PBEsol ΔSCF on r²SCAN+rVV10 geometries run on clean surface of InGaZnO4 in the amorphous phase, surface Ga atom (bonded to 4 O; 1.2 Å below the surface's top heavy atom; one of 4 alike) (remark: its lab check passed, but had no case like this; one small patch, and a learned potential made the glass; its calibration, in a metal, may not carry over) finished: Ga 2p3/2 CEBE (vs. vacuum, calibrated to one measured line) = 1122.99 eV
HSE06 ΔSCF on r²SCAN+rVV10 geometries run on GaN(0001), with three F for every four top Ga atoms, surface Ga atom (bonded to F and 3 N; 1.7 Å below the surface's top heavy atom; one of 3 alike) (remark: its lab check passed, but had no case like this; the slab has an unscreened polarization field; its calibration, in a metal, may not carry over) finished: Ga 2p3/2 CEBE (vs. vacuum, calibrated to one measured line) = 1124.18 eV
PBEsol ΔSCF on r²SCAN+rVV10 geometries run on hydroxylated (010) surface of β-Ga2O3 with OH densities of 5.8 nm⁻² (terminal) and 5.8 nm⁻² (bridging), surface Ga atom (bonded to 4 O; 1.6 Å below the surface's top heavy atom; one of 4 alike) (remark: its lab check passed, but had no case like this; its calibration, in a metal, may not carry over) finished: Ga 2p3/2 CEBE (vs. vacuum, calibrated to one measured line) = 1122.30 eV